According to rVV10, FeTaTe<sub>2</sub> (P3m1, #156) has a ΔE<sub>f</sub> of -0.16 eV/atom.